Calculated properties

a-In-Zn-O (cation ratio In:Zn = 1:5), O atom (bonded to 1 In and 3 Zn; 3.12 Å from the defect) (the higher in coupling of 2 such) at an O vacancy (charge 0; the missing O was bonded to 3 In; nearest metals In at 1.8 Å, In at 1.9 Å, In at 2.3 Å, Zn at 3.1 Å and Zn at 3.2 Å) by r²SCAN (remark: such values missed their lab check; a learned potential made the glass; the sign means little, as η is near 1) -> electric quadrupole coupling constant C_Q of the O-17 nucleus 2.51 MHz, asymmetry ηQ of the quadrupole coupling tensor 0.96
amorphous oxide with a metal composition of In:Ga:Zn = 2:1:2, O atom (bonded to 2 In and 2 Zn; 2.70 Å from the defect) at an O vacancy (charge 0; the missing O was bonded to 3 In; nearest metals In at 1.8 Å, In at 1.9 Å, In at 2.5 Å, In at 3.2 Å and Zn at 3.5 Å) by r²SCAN (remark: such values missed their lab check; a learned potential made the glass) -> electric quadrupole coupling constant C_Q of the O-17 nucleus -1.77 MHz, asymmetry ηQ of the quadrupole coupling tensor 0.81
the reaction cyclo[CH(SiH3)CHCHCHCH]* → (Cp)* + SiH3* on Ru/Si-terminated CsCl-type RuSi(110) by harmonic transition-state theory on rev-vdW-DF2 (remark: this method missed its lab check on barriers; it probably has a faster way to split) -> log10 of the forward rate constant in s⁻¹ at 200 °C 3.8, log10 of the forward rate constant in s⁻¹ at 300 °C 5.7, log10 of the forward rate constant in s⁻¹ at 400 °C 7.0, log10 of the site-normalized backward rate constant in s⁻¹ at unit coverages, 300 °C 7.3, log10 γ at 300 °C, γ = reaction probability per gas-surface collision 0.0
bare α-Al2O3(0001), reaction AlMe3 → AlMe2* + Me* (dissociative adsorption), 1.37 nm² cell by HSE06-D3(BJ)//r2SCAN+rVV10 (remark: the path is probably at a poor site) -> calculated energy gap of the thin slab including surface states with the products bound to the surface 5.26 eV
monoclinic InGaZnO₄ [P2/m], complex formed by the O self-interstitial and a Hf-on-In substitution, Ga and Zn ordered in rows, charge +2, spin 1/2, on the In site with 6 O at a mean 2.19 Å, about Cs symmetry, nucleus: O with 1 Zn at 2.03 Å, 1 Hf at 2.17 Å and 2 In at 2.17 to 2.19 Å, 2.67 Å from the atom with the most spin, mean of 2 alike by DD-PBE0 on HSE06 geometries (remark: the sign means little, as η is near 1) -> ¹⁷O quadrupolar coupling constant CQ 0.53 MHz
F substituting for O in a stack of amorphous ZrO₂ sandwiched between TiN(001) electrodes, 2.0 Å from the electrode's outer plane at interface 1, at a site bonded to 1 Ti + 3 Zr, 8.6×10¹³ per cm² by HSE06 (remark: one site in one model; includes another atom's leaving its site; includes a wider rearrangement of the stack; the oxide holds a little charge at the Fermi level; only its sign was checked against measurements) -> shift in electron barrier height (positive if the EWF increases) -0.15 eV
the gas-phase reaction SiH3Br → SiH2 + HBr by PBE0-D3(BJ) -> ΔH_rxn at 298 K 322.3 kJ/mol, reaction entropy change at 298 K, 1 bar 143 J/(mol K)
parallel bilayer of BN midway between Ab Bc and Ab Ca stacking, at +1% biaxial strain, sites lettered from the bottom, anions in capitals by rev-vdW-DF2 (remark: not checked against measurements; sensitive to the choice of valence shells) -> energy relative to Ab Bc stacking 4.36 meV per unit cell, d_int (distance between the layers' facing atomic planes) 3.325 Å
Mo(CO)₆ on a Ge(100)-(2×1) slab whose dimer atoms each carry one H, coverage 0.78 per nm², intact by rev-vdW-DF2//r2SCAN+rVV10 (remark: not checked against measurements) -> electronic adsorption energy ΔE_ads, exothermic negative -0.36 eV
IrI* dissociation to Ir* + I* at the Al/Ir-terminated IrAl(110) surface by harmonic transition-state theory on RPBE//rev-vdW-DF2 -> log10 of the forward rate constant in s⁻¹ at 200 °C 6.8, log10 of the forward rate constant in s⁻¹ at 300 °C 7.8, log10 of the forward rate constant in s⁻¹ at 400 °C 8.5, log10 of the site-normalized backward rate constant in s⁻¹ at unit coverages, 300 °C 10.8
bare monoclinic HfO2(-111), reaction Hf(CF3COO)4* + 4 H* (on O) → Hf vacancy holding 4 H + Hf(CF3COO)4(g) at a top Hf atom (originally bonded to 6 O), 1.31 nm² cell by HSE06-D3(BJ)//r2SCAN+rVV10 (remark: not checked against measurements; a state may be metastable) -> etch product desorption energy 6.60 eV
polar orthorhombic (Pca21) HfO₂ with Sc on 3.12% of the cation sites and Nb on 3.12% of the cation sites, stress-free, one quasi-random Hf30ScNbO64 cell, single domain, axis 1 the long one and 3 along the polarization as counted from fluorite by r2SCAN+rVV10 (remark: not checked against measurements) -> elastic stiffness constant C11 405 GPa, elastic stiffness constant C22 415 GPa, elastic stiffness constant C33 404 GPa, elastic stiffness constant C23 133 GPa, elastic stiffness constant C13 117 GPa, elastic stiffness constant C12 155 GPa
P21/c monoclinic phase of ZrO₂ with Ba dopants on 6.25% of cation sites and Mo co-dopants on 6.25%, stress-free, one quasi-random Zr28Ba2Mo2O64 cell by HSE06 (remark: not checked against measurements; the monoclinic phase is strongly distorted) -> shortest cell edge in the pseudocubic setting 5.178 Å, middle pseudocubic lattice parameter 5.210 Å, longest pseudocubic lattice parameter 5.454 Å
gas-phase dissociation HfCp2Cl2⁺ → HfCp2Cl⁺ + Cl by ωB97M-V//ωB97X-D3(BJ) (remark: not checked against measurements) -> fragmentation energy at 0 K 2.12 eV
gaseous CuClBr, name: bromochlorocopper by CCSD(T)//ωB97X-D3(BJ) (remark: not checked against measurements) -> adiabatic ionisation energy to the rearranged cation 10.02 eV, vertical EA 4.36 eV, adiabatic EA 4.39 eV, anion VDE 4.55 eV
cubic RhBe [Pm-3m] by TASK (remark: not checked against measurements) -> ballistic-limit conductance per cross-sectional area, current crossing the (001) plane 1.34 ×10¹⁵ S/m², ballistic-limit conductance per cross-sectional area, current crossing the (110) plane 1.36 ×10¹⁵ S/m², ballistic-limit conductance per cross-sectional area, current crossing the (111) plane 1.37 ×10¹⁵ S/m², ballistic conductance per area, mean over all planes 1.35 ×10¹⁵ S/m²